Calculated properties

m-HfO$_{2}$ (P21/c) with Ce on 6.25% of cation sites, arranged so the dopants fill neighbouring cation planes in turn, the planes normal to the polar phase's b axis (variable-cell relaxation to zero stress, Hf$_{30}$Ce$_{2}$O$_{64}$ supercell) was studied in r²SCAN+rVV10 (remark: not checked against measurements), where its total energy relative to the ferroelectric orthorhombic phase (Pca21) equals -28.9 meV per formula unit.
Within r²SCAN+rVV10, O3 adsorbed on hydroxylated monoclinic ZrO2(-111), with 4.5 bridging OH per nm² (coverage 0.75 per nm², intact) is found to have a surface preparation energy (distortion to the adsorption geometry) of 0.61 eV, a ΔE$_{def}$ of the adsorbate of 0.33 eV, an adsorbate-surface interaction energy relative to the deformed fragments of -1.91 eV, a nonlocal dispersion contribution to the adsorption energy of -0.26 eV, a ΔZPVE upon adsorption of 0.04 eV and a highest harmonic vibrational frequency of the adsorbate of 1069 1/cm.
the gas-phase reaction [InH2(NH2)]2 → 2 InH2(NH2) was studied in a collision-limit estimate on ωB97M-V//PBE0-D3(BJ) (remark: not checked against measurements), where its log10 of an upper bound on the high-pressure rate constant in s⁻¹ at 200 °C equals -3.0, its log10 of an upper bound on the high-pressure rate constant in s⁻¹ at 300 °C equals 0.9 and its log10 of an upper bound on the high-pressure rate constant in s⁻¹ at 400 °C equals 3.7.
Substitutional vanadium on the silicon site in β-trisilicon tetranitride (1 × 10^20 defects per cm^3, each with charge -1 and 2 unpaired electrons, no phonon scattering by free carriers) was studied in PBEsol (partly with r²SCAN force constants) + T-matrix and Boltzmann transport (remark: the same calculation in r2SCAN missed its lab check on dopants that give free carriers; the defect's scattering is probably a little low; leaves out scattering by the defect's spin or reorientation; this method makes the pure crystal's conductivity far too high), where its average phonon-defect scattering rate at 2 THz due to force-constant changes only equals 1.4 ns⁻¹, its average phonon-defect scattering rate at 3 THz due to force-constant changes only equals 16 ns⁻¹, its average phonon-defect scattering rate at 4 THz due to force-constant changes only equals 32 ns⁻¹, its average phonon-defect scattering rate at 6 THz due to force-constant changes only equals 190 ns⁻¹, its average phonon-defect scattering rate at 8 THz due to force-constant changes only equals 150 ns⁻¹ and its average phonon-defect scattering rate at 12 THz due to force-constant changes only equals 95 ns⁻¹.
Within ωB97M-V/SMD//B3LYP-D4, the aqueous oxidation of the Si-Si bond of SiH(SiH3)2-SiH3 (a cluster model of silicon) by H2O2 with NH3 (3 further explicit waters, etchant at 1 mol/L, its parts already together, multistep oxidation) (remark: this method missed its lab check) is found to have a ΔG‡ at 25 °C (maximum rise in G from the reactants or any prior minimum) of 87.3 kJ mol⁻¹ and a log10 of the pseudo-first-order Eyring rate constant per bond in s⁻¹ at 25 °C and 1 mol/L preassociated etchant of -2.5.
Within r²SCAN+rVV10, wurtzite Al$_{0.75}$Sc$_{0.25}$N co-doped with Ca (4.17% of cation sites) and Si (4.17% of cation sites) (unstressed, disorder represented by a single Al$_{32}$Sc$_{12}$Si$_{2}$Ca$_{2}$N$_{48}$ quasirandom cell) is found to have a longitudinal wave velocity along the c axis at constant electric displacement of 9.27 km/s.
A Zn atom (bonded to 4 O at 1.94 to 2.05 Å) in amorphous Ga-Zn-O with Ga:Zn = 1:2 (quenched structure 1, no defects) was studied in r²SCAN with semicore states (remark: such values missed their lab check; a learned potential made the glass), where its ⁶⁷Zn C_Q equals -14.0 MHz.
monoclinic (P21/c) ZrO2 with Dy on 18.8% of the cation sites and compensating vacancies on 4.69% of the O sites (stress-free, one quasi-random Zr26Dy6O61 cell) was studied in DFT-PBEsol (remark: not checked against measurements; the polar phase is strongly distorted; a more distorted form of the stress-free polar phase is lower), where its total energy relative to the ferroelectric orthorhombic phase (Pca21) equals -21.6 meV per formula unit.
Within TASK on r²SCAN+rVV10 geometries, a shorted FeCAP made of (001)-oriented Pca21 ZrO$_{2}$ and (0001)-oriented, boron-terminated ZrB$_{2}$ electrodes (film: 8 cation layers, single domain, electrodes: AlB$_{2}$-type ZrB$_{2}$ strained to film, interfaces: abrupt, polarization reference: cubic fluorite) (remark: the same calculation in HSE06 missed its lab check) is found to have a conduction-band offset from the electrode Fermi level (P away from the interface) of 2.03 eV, an electron Schottky barrier height with polarization pointing toward the interface of 2.22 eV, a hole barrier Φ$_{h}$ at the interface with negative bound polarization charge of 3.13 eV and a Φ$_{p}$ (P pointing toward the interface) of 2.95 eV.
cyclo[C(CH2CH3)(O)CHCHCHCH] adsorbed on Rh(111) was studied in RPBE//rev-vdW-DF2 (remark: the same calculation in rev-vdW-DF2 missed its lab check), where its formation energy relative to CH$_{4}$(g), H$_{2}$O(g) and H$_{2}$(g) equals 8.67 eV.
gaseous CF3OCH3 (name: methyl trifluoromethyl ether) was studied in ωB97M-V//ωB97X-D3(BJ), where its vertical IP equals 12.18 eV and its adiabatic ionisation energy equals 11.34 eV.
Within ωB97M-V//PBE0-D3(BJ), the gas-phase reaction Ti(OtBu)4 + H2 → TiH(OtBu)3 + tBuOH (remark: not checked against measurements) is found to have a molar enthalpy of reaction, Δ_rH_m, at 298 K of 139.3 kJ mol⁻¹, a reaction Gibbs free energy at 298 K and 1 bar of 122 kJ mol⁻¹, a reaction Gibbs free energy at 500 K and 1 bar of 108 kJ mol⁻¹ and a reaction Gibbs free energy at 700 K and 1 bar of 95 kJ mol⁻¹.